Simulation summary

CaZn2Sn2 (I4/mmm) by DFT (r2SCAN) -> mean atomic volume 23.3 Å³ per atom